Calculated properties

orthorhombic CaMgLaPt<sub>2</sub> (space group F222, No. 22)
functional: WC
remark: doubtful: it includes the strain energy of another functional's geometry
mixing enthalpy with respect to I4/mmm Mg<sub>2</sub>LaPt<sub>2</sub> and I4/mmm Ca<sub>2</sub>LaPt<sub>2</sub>: 8.081 meV atom⁻¹